First-principles data

With DFT-HSE06, we obtain for the (100) surface of Sc2AlSi2 [P4/mbm] (9.8 Å film) (remark: doubtful) a near-Fermi-level density of states (DOS, window half-width ≈ 0.2 eV) of 0.489 states/eV per atom.
Calculations on orthorhombic AuCu4(010) surface [Immm, no. 71] (3.5 Å slab) with DFT-HSE06 (remark: doubtful) yield a near-Fermi-level density of states (DOS, window half-width ≈ 0.2 eV) of 0.275 states/eV per atom.
With DFT-HSE06, we obtain for trigonal Ni2Zn2Ge(10-10) surface [P-3m1, no. 164] (10.2 Å slab) a near-Fermi-level density of states (DOS, window half-width ≈ 0.2 eV) of 0.292 states/eV per atom.
With DFT-HSE06, we obtain for hexagonal SrCuGe [P-6m2, no. 187] a near-Fermi-level density of states (DOS, window half-width ≈ 0.2 eV) of 0.481 states/eV per atom and a Fermi velocity averaged over the Fermi surface of 6.029 10⁵ m/s.